First-principles data

Formula, Space group, System, Functional, Result
lead metaborate, "Ama2, #40", -, HSE, calculated Eg 5.2 eV
Mg2 O3 Zn1, "Cmcm, #63", (010) facet, r²SCAN, surface energy σ 1.0 J m-2
As8 Ga6 Mg3, "P3m1, #156", -, r²SCAN, calculated Eg 0.4 eV
Cd6Te5S, P3m1, -, r2SCAN+rVV10, density ρ 5.66 g/cm3; formation energy with respect to competing phases 27 meV atom⁻¹; cohesive energy per atom 2.50 eV/atom
Ce2 O5 Sr2, "Cmcm, #63", -, r2SCANh, calculated Eg 1.3 eV
O6 Sc1 Ti2 V1, "R3, #146", neutral oxygen vacancy, r²SCAN, change in net spin moment caused by a single vacancy 0.00 μ_B
LiCa2ZnAsTe2, R3m, -, a fit to the RPA's screening (on r2SCAN's bands), inverse screening length μ 1.18 Å⁻¹
Hg1 Mg2 Se4 Zn1, "I-42m, #121", -, DD-r2SCANH with spin-orbit coupling, calculated Eg 2.5 eV
Ni6Au3Ga2, P-1, (001) surface, RPBE, RPBE adsorption energy of COOH 0.22 eV; RPBE adsorption energy of HCOO 0.07 eV; RPBE adsorption energy difference (COOH minus HCOO) 0.15 eV
Bi1 O6 Sb3, "Pnma, #62", -, HSE, "calculated smallest direct band-gap energy Eg,dir 3.91 eV"
CoNi2Ge4, C2/m, -, r²SCAN, modulus of elasticity in shear 60 GPa; tensile modulus 157 GPa
Cu2 Hf1 Mg1 O4, "P2/m, #10", -, r²SCAN, volume 12 Å^3/atom